HSE06 on r²SCAN geometries gives a Ga atom (bonded to 4 O at 1.81 to 1.94 Å) in a-InGaO (In:Ga = 1:5) (pristine structure from quench run 7) (remark: such values missed their lab check; a learned potential made the glass) a quadrupole coupling C_Q of ⁷¹Ga of 17.5 MHz. HSE06 on r²SCAN geometries gives a Ga atom (with a share of the trapped electrons; neighbours O at 1.86, 1.91 and 1.92 Å; nearest metal Ga at 2.49 Å; 1.53 Å from the defect) at an O vacancy (charge 0; the missing O was bonded to 3 Ga; nearest metals Ga at 1.5 Å, Ga at 1.5 Å, Ga at 2.4 Å, Ga at 2.9 Å and Ga at 3.3 Å) in a-GaZnO (Ga:Zn = 5:1) (remark: such values missed their lab check; a learned potential made the glass) a quadrupole coupling C_Q of ⁷¹Ga of -19.8 MHz and a field-gradient asymmetry η of 0.24.